| formula | symmetry | theory | remark | result |
|---|---|---|---|---|
| Li1 Pt2 S3 | R-3m | PET-OMAD-S (machine-learned potential) | - | elastic constant C44 3.50 GPa; Voigt-Reuss-Hill Poisson ratio ν_VRH 0.368 |
| Sb2Te3 | R-3m | LDA | - | elastic constant C44 42.78 GPa; Voigt-Reuss-Hill Poisson ratio ν_VRH 0.249 |
| Ag6 Cl8 Zn1 | Fm-3m | PET-OMat-S (machine-learned potential) | - | elastic constant C44 4.13 GPa |
| Ca4PSbO | I4mm | MACE-MPA-0 (machine-learned potential) | - | elastic constant C44 32.46 GPa |
| As5 C2 Nb6 W1 | P3m1 | PET-OMAD-S (machine-learned potential) | - | elastic constant C44 142.4 GPa |
| Ag1 Cu1 In1 Pd1 | P3m1 | PET-OMAD-S (machine-learned potential) | - | elastic constant C44 43.04 GPa; Voigt-Reuss-Hill Poisson ratio ν_VRH 0.377; longitudinal acoustic velocity (polycrystalline average) 3.937 km s⁻¹; polycrystalline transverse sound velocity 1.751 km s⁻¹; Debye temperature ΘD from the average sound velocity 232.7 K |
| ordered Ga0.8In0.2N | R-3m | PET-OMat-S (machine-learned potential) | - | elastic constant C44 106.0 GPa; Voigt-Reuss-Hill Poisson ratio ν_VRH 0.242; longitudinal acoustic velocity (polycrystalline average) 6.842 km s⁻¹; polycrystalline transverse sound velocity 3.993 km s⁻¹; Debye temperature ΘD from the average sound velocity 603.5 K |
| Ag1 Te2 V1 | R-3m | PET-OMat-S (machine-learned potential) | not the ground state | elastic constant C44 9.46 GPa; Voigt-Reuss-Hill Poisson ratio ν_VRH 0.422; longitudinal acoustic velocity (polycrystalline average) 2.925 km s⁻¹; polycrystalline transverse sound velocity 1.074 km s⁻¹; Debye temperature ΘD from the average sound velocity 125.5 K |